Computed values

B2GP-PLYP-D3(BJ)//ωB97X-D3(BJ) run on dissociation of an isolated RuH2(CO)3 molecule into RuH(CO)3 and H⁻ upon capture of a free electron (remark: not checked against measurements) finished: thermochemical threshold energy at 0 K = 2.43 eV
CCSD(T)//ωB97X-D3(BJ) run on the gas-phase dissociative ionization e⁻ + Ta(NEtMe) → Ta + NEtMe⁺ (rearranged) + 2 e⁻ (remark: not checked against measurements; an atom's spin-orbit lowering may be too small) finished: thermochemical threshold energy at 0 K = 8.76 eV
B2GP-PLYP-D3(BJ)//ωB97X-D3(BJ) run on gas-phase dissociative ionization e⁻ + nBuOH → nBu⁺ (rearranged) + OH + 2 e⁻, parent molecule: 1-butanol (remark: this method's mean absolute error is over its lab check's limit) finished: thermochemical threshold energy at 0 K = 10.93 eV
r2SCAN-D4//ωB97X-D3(BJ) run on dipolar dissociation (DD) channel e⁻ + FeI2(CO)3 → I⁻ + [FeI(CO)3]⁺ + e⁻ (gas phase) (remark: not checked against measurements; a ground state's spin is unsure) finished: thermochemical threshold energy at 0 K = 6.89 eV
ωB97M-V//ωB97X-D3(BJ) run on the gas-phase dissociative electron attachment e⁻ + SnF2 → SnF + F⁻ (remark: not checked against measurements) finished: thermochemical threshold energy at 0 K = 1.88 eV
ωB97M-V//ωB97X-D3(BJ) run on the gas-phase dissociative electron attachment e⁻ + NbF4(NCO) → NbF3(NCO)⁻ + F (remark: not checked against measurements; a ground state's spin is unsure; spin-contaminated) finished: thermochemical threshold energy at 0 K = 3.31 eV
PBE0-D3(BJ)//ωB97X-D3(BJ) run on process Ti(O)H(g) + e⁻ → TiH(g) + O⁺(g) + 2e⁻ (remark: not checked against measurements) finished: thermochemical threshold energy at 0 K = 20.58 eV
ωB97M-V//ωB97X-D3(BJ) run on dipolar dissociation (DD) channel e⁻ + PtO2 → O⁻ + [PtO]⁺ + e⁻ (gas phase) (remark: not checked against measurements; unsure, as CCSD(T) disagrees) finished: thermochemical threshold energy at 0 K = 12.50 eV
PBE0-D3(BJ)//ωB97X-D3(BJ) run on the gas-phase dissociative ionization e⁻ + Si(CH2tBu)Cl3 → Si(CH2tBu)Cl2 + Cl⁺ + 2 e⁻ (remark: not checked against measurements) finished: thermochemical threshold energy at 0 K = 17.59 eV
B2GP-PLYP-D3(BJ)//ωB97X-D3(BJ) run on EI fragmentation Fe(CO)3(N2) + e⁻ → [CO]⁺ + Fe(CO)2(N2) + 2e⁻ (gas phase) (remark: not checked against measurements; the double hybrid and the other functionals disagree; spin-contaminated; a ground state's spin is unsure; an electronic state is unsure) finished: thermochemical threshold energy at 0 K = 16.10 eV
r2SCAN-D4//ωB97X-D3(BJ) run on the gas-phase ion-pair formation e⁻ + SiHF2Cl → SiHFCl⁺ + F⁻ + e⁻ (remark: not checked against measurements) finished: thermochemical threshold energy at 0 K = 11.55 eV
PBE0-D3(BJ)//ωB97X-D3(BJ) run on the gas-phase dissociative electron attachment e⁻ + SnMe3(CF3) → SnMe2(CF3) + CH3⁻ (remark: not checked against measurements) finished: thermochemical threshold energy at 0 K = 2.98 eV
PBE0-D3(BJ)//ωB97X-D3(BJ) run on gas-phase dissociative electron attachment e⁻ + Fe(CO)4(OH2) → Fe(CO)3(OH2)⁻ (as loosely held pieces) + CO (remark: not checked against measurements; the double hybrid and the other functionals disagree; a ground state's spin is unsure) finished: thermochemical threshold energy at 0 K = -0.17 eV
CCSD(T)//ωB97X-D3(BJ) run on the gas-phase dissociative ionization e⁻ + MoO(NH2)2 → MoO(NH2) + NH2⁺ + 2 e⁻ (remark: not checked against measurements; some of this molecule's thresholds have a large triples correction; a ground state's spin is unsure) finished: thermochemical threshold energy at 0 K = 14.86 eV
ωB97M-V//ωB97X-D3(BJ) run on gas-phase dissociative electron attachment e⁻ + AlH2(OiPr) → AlH(OiPr)⁻ + H (remark: not checked against measurements) finished: thermochemical threshold energy at 0 K = 2.40 eV
B2GP-PLYP-D3(BJ)//ωB97X-D3(BJ) run on process SbCl2Br(g) + e⁻ → SbClBr(g) + Cl⁺(g) + 2e⁻ (remark: not checked against measurements) finished: thermochemical threshold energy at 0 K = 16.17 eV
ωB97M-V//ωB97X-D3(BJ) run on dissociative ionization of gaseous HCl by electron impact to give Cl + H⁺ + 2 e⁻ (remark: not checked against measurements) finished: thermochemical threshold energy at 0 K = 17.84 eV
r2SCAN-D4//ωB97X-D3(BJ) run on GaCl⁺ formation from gas-phase GaOCl (e⁻ + GaOCl → GaCl⁺ + O + 2e⁻) (remark: not checked against measurements) finished: thermochemical threshold energy at 0 K = 13.08 eV
r2SCAN-D4//ωB97X-D3(BJ) run on gas-phase dissociative ionization e⁻ + Rh(allyl)(CO)3 → Rh(CO)3⁺ + allyl + 2 e⁻ (remark: not checked against measurements) finished: thermochemical threshold energy at 0 K = 9.92 eV
r2SCAN-D4//ωB97X-D3(BJ) run on gas-phase ion-pair formation e⁻ + Mo(NtBu)2Br → Mo(NtBu)2⁺ + Br⁻ + e⁻ (remark: not checked against measurements) finished: thermochemical threshold energy at 0 K = 7.04 eV
PBE0-D3(BJ)//ωB97X-D3(BJ) run on dipolar dissociation (DD) channel e⁻ + GeF3(OH) → F⁻ + [GeF2(OH)]⁺ + e⁻ (gas phase) (remark: not checked against measurements) finished: thermochemical threshold energy at 0 K = 11.19 eV
r2SCAN-D4//ωB97X-D3(BJ) run on the gas-phase dissociative ionization e⁻ + Si(OMe)2(OtBu) → Si(OMe)(OtBu) + OCH3⁺ (rearranged) + 2 e⁻ (remark: not checked against measurements) finished: thermochemical threshold energy at 0 K = 10.37 eV
PBE0-D3(BJ)//ωB97X-D3(BJ) run on the gas-phase dissociative electron attachment e⁻ + W(vinyl)F5 → WF5⁻ + C2H3 (remark: not checked against measurements) finished: thermochemical threshold energy at 0 K = 0.14 eV
ωB97M-V//ωB97X-D3(BJ) run on the gas-phase dissociative electron attachment e⁻ + SiMe3 → SiMe2⁻ + CH3 (remark: not checked against measurements) finished: thermochemical threshold energy at 0 K = 2.25 eV
ωB97M-V//ωB97X-D3(BJ) run on the gas-phase dissociative electron attachment e⁻ + WOCl4(AsH3) → WOCl4⁻ + AsH3 (remark: not checked against measurements; far from the other functionals) finished: thermochemical threshold energy at 0 K = -3.53 eV
PBE0-D3(BJ)//ωB97X-D3(BJ) run on gas-phase ion-pair formation e⁻ + InMe2(CH2Ph) → InMe(CH2Ph)⁺ + CH3⁻ + e⁻ (remark: not checked against measurements) finished: thermochemical threshold energy at 0 K = 8.36 eV
B2GP-PLYP-D3(BJ)//ωB97X-D3(BJ) run on EI fragmentation Sn(SiH3)4 + e⁻ → [SiH3]⁺ + Sn(SiH3)3 + 2e⁻ (gas phase) (remark: not checked against measurements) finished: thermochemical threshold energy at 0 K = 10.77 eV
r2SCAN-D4//ωB97X-D3(BJ) run on gas-phase dissociative ionization e⁻ + ZnCl2(py) → ZnCl(py)⁺ + Cl + 2 e⁻, py: pyridine (remark: not checked against measurements) finished: thermochemical threshold energy at 0 K = 10.38 eV
r2SCAN-D4//ωB97X-D3(BJ) run on dissociative ionization of gaseous B(CF3)2 to B(CF3)⁺ + CF3 + 2e⁻ by electron impact (remark: not checked against measurements) finished: thermochemical threshold energy at 0 K = 13.26 eV
PBE0-D3(BJ)//ωB97X-D3(BJ) run on gas-phase dissociative ionization e⁻ + Ni(allyl)2 → Ni(allyl) + allyl⁺ + 2 e⁻ (remark: not checked against measurements) finished: thermochemical threshold energy at 0 K = 11.45 eV
CCSD(T)//ωB97X-D3(BJ) run on gas-phase ion-pair formation e⁻ + Al(nPr)Cl2 → AlCl2⁻ + nPr⁺ (rearranged) + e⁻ (remark: not checked against measurements) finished: thermochemical threshold energy at 0 K = 8.33 eV
B2GP-PLYP-D3(BJ)//ωB97X-D3(BJ) run on dissociation of an isolated ZrCl3(NSi2H6) molecule into ZrCl2(NSi2H6) and Cl⁻ upon capture of a free electron (remark: not checked against measurements) finished: thermochemical threshold energy at 0 K = 1.55 eV